Simulation summary

monoclinic hafnium(IV) oxide, N at the O position, charge 0, spin 1/2, on the O site with 3 Hf at a mean 2.08 Å, about C1 symmetry, nucleus: N with 3 Hf at 2.10 to 2.18 Å, part of the defect and with the most spin | HSE06 (remark: this charge is never the stable one) | p contribution to the site's PAW-sphere spin magnetisation: 0.509 electrons
α-quartz silicon(IV) oxide (P3₂21, #154), interstitial Au atom, charge +2, spin 1/2, about C2 symmetry, nucleus: O with 2 Si at 1.62 to 1.66 Å, 2.58 Å from the atom with the most spin, mean of 2 alike | HSE06 | p contribution to the site's PAW-sphere spin magnetisation: 0.028 electrons
α-Al2O3 (R-3c), Mg on Al's site next to interstitial H, charge +2, spin 1, about C1 symmetry, nucleus: O with 4 Al at 1.88 to 2.03 Å, 4.47 Å from the atom with the most spin | HSE06 | p contribution to the site's PAW-sphere spin magnetisation: 0.138 electrons
beta-trisilicon tetranitride, Fe at the Si position, charge +1, spin 5/2, about Cs symmetry, nucleus: N with 2 Si at 1.76 Å and 1 Fe at 2.00 Å, 2.0 Å from the atom with the most spin | HSE06 (remark: a state with opposed spins is lower; not HSE06's ground state) | p contribution to the site's PAW-sphere spin magnetisation: 0.545 electrons